| formula | case | theory | zero phonon line (hole capture at charge -2) [eV] | relaxation energy (hole capture at charge -2) [eV] | mean phonon energy (hole capture at charge -2) [meV] | lower bound on the Huang Rhys factor (hole capture at charge -2) | classical barrier to nonradiative capture (hole capture at charge -2) [eV] | emission width at 300 K (hole capture at charge -2) [eV] |
|---|---|---|---|---|---|---|---|---|
| wurtzite AlN | P_Al defect | r2SCAN with HSE06 band edges | 4.67 | 0.85 | 70 | 12.1 | 4.31 | 0.61 |